## gas-phase dissociative ionization e⁻ + SnMe(NH2) → Sn(NH2) + CH3⁺ + 2 e⁻
ωB97M-V//ωB97X-D3(BJ) results
remark: not checked against measurements
E$_{th}$ (thermochemical, 0 K): 12.21 eV

## Zr2NiAs2 (P63/mmc), r2SCAN structure
LAK results
G/A (ballistic) across (0001): 0.163 ×10¹⁵ S/m²
G/A (ballistic) across (10$\bar{1}$0): 0.164 ×10¹⁵ S/m²
G/A (ballistic) across (11$\bar{2}$0): 0.161 ×10¹⁵ S/m²
G/A (ballistic) across (10$\bar{1}$1): 0.165 ×10¹⁵ S/m²

## gas-phase dissociative electron attachment e⁻ + Hf(MeCp)(NMe2)2 → Hf(NMe2)2 + MeCp⁻
B2GP-PLYP-D3(BJ)//ωB97X-D3(BJ) results
remark: not checked against measurements
E$_{th}$ (thermochemical, 0 K): 2.62 eV

## amorphous 1:3:2 indium-gallium-zinc oxide, O atom (neighbours Ga at 1.95 Å (which has 4 O), Zn at 2.01 Å (4 O), Zn at 2.11 Å (4 O), In at 2.21 Å (6 O); 2.56 Å from the defect) at interstitial H (charge 0; as H on metal; nearest metals Zn at 1.6 Å, Ga at 2.5 Å, Zn at 2.8 Å, Ga at 3.0 Å and In at 3.2 Å)
HSE06 on r2SCAN geometries results
remark: a learned potential made the glass; the structure isn't a minimum in HSE06; this form is never the stable one in HSE06
isotropic hyperfine interaction constant of the ¹⁷O nucleus: -51.0 MHz
¹⁷O hyperfine tensor eigenvalue closest to zero: -27.0 MHz
¹⁷O hyperfine principal value (intermediate in magnitude): -27.0 MHz
¹⁷O hyperfine coupling A$_{zz}$ (largest-magnitude principal value): -99.0 MHz

## gas-phase dissociative electron attachment e⁻ + Si(NH2)(OMe)2 → Si(NH2)(OMe) + OCH3⁻
B2GP-PLYP-D3(BJ)//ωB97X-D3(BJ) results
remark: not checked against measurements
E$_{th}$ (thermochemical, 0 K): 1.32 eV

## melt-quenched amorphous InGaZnO$_4$ (quench rate 3 K/ps), O atom (bonded to 3 In and 1 Zn; 3.40 Å from the defect) at an O vacancy holding two H (charge +2; as one H on metal and a hydroxyl; the missing O was bonded to 1 In, 1 Ga and 2 Zn; nearest metals Ga at 1.9 Å, Zn at 2.1 Å, Zn at 2.5 Å, In at 2.6 Å and Ga at 3.5 Å)
HSE06 on r2SCAN geometries results
remark: such values missed their lab check; a learned potential made the glass; includes a lasting rearrangement of the glass
C_Q (e²qQ/h) of ¹⁷O: -2.56 MHz

## reaction Si3H8* + Cl* → SiH3SiH2SiH2* + HCl* on Mo/Si-terminated tetragonal MoSi2(110)
rev-vdW-DF2 results
remark: not checked against measurements; an adsorbate has partly split; a bond is so stretched that an adsorbate may be little more than its pieces
energy of reaction with all species adsorbed separately: 1.03 eV

## gas-phase protolysis Ir(Me-amd)(CO)2 + N2H4 → Ir(NH2NH)(CO)2 + HMe-amd, HMe-amd: N,N'-dimethylacetamidine, Me-amd: N,N'-dimethylacetamidinate
PW6B95-D3(BJ)//ωB97X-D3(BJ) results
remark: the same calculation in ωB97M-V missed its lab check on activation energies; the saddle lies below the separated products
ΔH‡ (298 K, singlet path, vs. separated reactants): -9.5 kJ/mol